DFT results

Q: What does LDA on r2SCAN geometries give for the triple Shockley stacking fault (3SSF) (5,3) on (0001) in hexagonal SiC (space group P6_3mc, no. 186) (4H polytype, Zhdanov numbers counted towards the Si face) (remark: not checked against measurements)?
A: The fault energy per unit area is 15.1 mJ/m².

Q: What does PBEsol on r2SCAN geometries give for the antiphase boundary on (112) in InP (space group F-43m) (after sliding sideways from the ideal structure, mean of two inequivalent boundaries) (remark: not checked against measurements; the two boundaries charge each other, so it depends on their spacing)?
A: The fault energy per unit area is 601 mJ/m².